Computed values

With rev-vdW-DF2, we obtain for SnO (space group F-43m, #216) a relative energy E_rel (reference: Cmc21 structure) of 361.4 meV/atom.